Simulation summary

- orthorhombic ScZrCu2 intermetallic (Cmcm): DFT-r2SCAN volume per atom 17 Å3/atom
- HfZnGa (P-6m2): DFT-r2SCAN Zn quadrupolar coupling magnitude 5.19 MHz, highest-frequency Zn NQR line 1.56 MHz, electric field gradient (EFG) V_zz at gallium nuclei 5.58 ×10²¹ V/m², η of the EFG at Ga 0.00, Ga quadrupolar coupling magnitude 23.1 MHz, highest-frequency Ga NQR line 11.5 MHz
- monoclinic La2Ni6ZnGe (lanthanum nickel zinc germanide) (C2/m): DFT-r2SCAN interband imaginary permittivity ε″ at 0.5 eV 71, interband imaginary permittivity ε″ at 0.75 eV 53, interband imaginary permittivity ε″ at 1 eV 45, interband imaginary permittivity ε″ at 1.25 eV 41, interband imaginary permittivity ε″ at 1.5 eV 33, interband imaginary permittivity ε″ at 2 eV 20
- orthorhombic La4PdCu3 intermetallic (Pmm2): DFT-r2SCAN plasma frequency ω_p 3.12 eV, √⟨v_F²⟩ 3.39 ×10⁵ m/s, resistivity–mean free path product (ρλ) 18.8 ×10⁻¹⁶ Ω m², minimum plasma frequency 2.51 eV, maximum plasma energy ħω_p 3.60 eV, resistivity–mean free path product along the best axis 13.9 ×10⁻¹⁶ Ω m²
- tetragonal RbSrF3 (rubidium strontium fluoride) (P4/mbm): DFT-r2SCAN 4p orbital population per Rb atom (occupied states) 6.0, VBM-referenced center of mass of the occupied Rb 4p partial DOS -7.20 eV, 2p orbital population per F atom (occupied states) 5.8, VBM-referenced center of mass of the occupied F 2p partial DOS -0.49 eV
- hexagonal Th2ScB6C3 (P6/mmm): DFT-r2SCAN interband imaginary permittivity ε″ at 3 eV 10, interband imaginary permittivity ε″ at 5 eV 8.3
- orthorhombic Y2NiRuAl intermetallic (Imm2): DFT-r2SCAN modulus of elasticity in shear 32.2 GPa, Young's modulus of elasticity 87.5 GPa, Poisson ratio 0.36, crystal density 6.24 g/cm3, bulk modulus of elasticity 103 GPa, A_U 1.0
- trigonal SrSnV2O8 (strontium tin vanadium oxide) (P-3m1), 119Sn Mössbauer spectroscopy: DFT-r2SCAN Sn isomer shift relative to CaSnO3 or SnO2 -0.12 mm/s, quadrupolar splitting for Sn 0.44 mm/s, electric field gradient (EFG) V_zz at tin nuclei -5.31 ×10²¹ V/m², η of the EFG at Sn 0.00